compound & case & method & remark & result \\
\hline
clean 2×1 reconstruction of Si(001), using a four-dimer slab cell & reaction SiH3CH3(g) → SiH2CH3* + H* (dissociative adsorption) at the two atoms of one dimer (bare Si and bare Si), 1.18 nm² cell & transition-state theory on HSE06-D3(BJ)//r2SCAN+rVV10 & r2SCAN+rVV10 missed its lab check on barriers & log10 of the gas-surface reaction rate in s⁻¹ per free site at a reactant gas pressure of 1 Torr and 400 °C 4.2; log10 of the gas-surface reaction rate in s⁻¹ per free site at a reactant gas pressure of 1 Torr and 600 °C 3.7; log10 of the gas-surface reaction rate in s⁻¹ per free site at a reactant gas pressure of 1 Torr and 800 °C 3.4; log10 of the gas-surface reaction rate in s⁻¹ per free site at a reactant gas pressure of 1 Torr and 1000 °C 3.3; log10 k (s⁻¹) for barrier crossing from the adsorbed state, 400 °C 9.7; log10 k (s⁻¹) for barrier crossing from the adsorbed state, 600 °C 10.3 \\
α-cristobalite SiO$_{2}$ cut along the (101) plane and hydroxylated to 4.9 Q³ Si–OH groups per nm² & etch step (*O)2Si(OH)2 + H2O(g) → (*O)Si(OH)3 + *OH (H2O breaking the Si-O back bond, with a neighbouring group of the surface as the proton's relay; once the site has reacted with 1 H2O), 1.63 nm² cell & transition-state theory on RPBE//r2SCAN+rVV10 & r2SCAN+rVV10 missed its lab check on barriers; a higher saddle may lie on the way & log₁₀[r(1 Torr, 25 °C)/s⁻¹] for reaction from the gas phase (r per free site) -30.5; log₁₀[r(1 Torr, 250 °C)/s⁻¹] for reaction from the gas phase (r per free site) -17.0; log₁₀[r(1 Torr, 600 °C)/s⁻¹] for reaction from the gas phase (r per free site) -9.8; log₁₀ of the surface reaction rate constant k (s⁻¹) from the adsorbed state at 25 °C -24.5; log₁₀ of the surface reaction rate constant k (s⁻¹) from the adsorbed state at 250 °C -9.1; log₁₀ of the surface reaction rate constant k (s⁻¹) from the adsorbed state at 600 °C -1.0 \\